Calculated properties

SbBN₂ in No. 156, at 4 GPa; r²SCAN; volume: 10.4 Å3/atom